Simulation summary

| crystal | case | functional | remark | result |
|---|---|---|---|---|
| splitting of surface-bound MoI$_{4}$ into adsorbed MoI$_{3}$ and one iodine adatom on the silicon-terminated (112) face of tetragonal MoSi$_{2}$ precovered with 19.4 molybdenum atoms per square nanometer | A = 1.24 nm² | harmonic transition-state theory on optB88-vdW//rev-vdW-DF2 | the same calculation in rev-vdW-DF2 missed its lab check on clean surfaces' barriers; the surface itself rearranges; the layer rearranges into a lower form than its reference; an adsorbed state may be short-lived; it may split as it lands; the barrier may be too high, as the path starts above the reactants' lowest state; only an estimate, as no saddle converged; may be too fast, as any rise to the separated fragments isn't counted; further bonds break past the saddle | log10(k$_{f}$/s⁻¹) at 200 °C 7.0; log10(k$_{f}$/s⁻¹) at 300 °C 8.0; log10(k$_{f}$/s⁻¹) at 400 °C 8.7 |
| the reaction H2O* → OH* + H* on Mo(321) precovered with 9.0 CO per nm² | 1.11 nm² cell | harmonic transition-state theory on RPBE//rev-vdW-DF2 | the layer rearranges into a higher form than its reference, and a lower one may exist; the layer has a lower arrangement that the search missed; the search may have missed a lower arrangement of the layer | log10(k$_{f}$/s⁻¹) at 200 °C 3.3; log10(k$_{f}$/s⁻¹) at 300 °C 5.0; log10(k$_{f}$/s⁻¹) at 400 °C 6.3 |
| the reaction H2* → 2 H* on Ir(211) precovered with 2.2 (EtCp) per nm² | 1.82 nm² cell | harmonic transition-state theory on RPBE//rev-vdW-DF2 | the saddle is mainly another motion than the bond's breaking | log10(k$_{f}$/s⁻¹) at 200 °C 8.8; log10(k$_{f}$/s⁻¹) at 300 °C 9.2; log10(k$_{f}$/s⁻¹) at 400 °C 9.5; log10 of the backward rate constant in site⁻¹ s⁻¹ at 300 °C and unit coverages 2.6 |
| reaction of cyclopentadienylzirconium trichloride (ZrCpCl3*) with AlCl3* to ZrCpCl2* + AlCl4* on Al-terminated D0_23 ZrAl3(110) | - | harmonic transition-state theory on rev-vdW-DF2 | this method missed its lab check on barriers; further bonds break past the saddle | log10 of the forward rate constant in s⁻¹ at 200 °C, per site at unit coverages 6.6; log10 of the forward rate constant in s⁻¹ at 300 °C, per site at unit coverages 7.6; log10 of the forward rate constant in s⁻¹ at 400 °C, per site at unit coverages 8.2; log10 of the backward rate constant in site⁻¹ s⁻¹ at 300 °C and unit coverages 6.9 |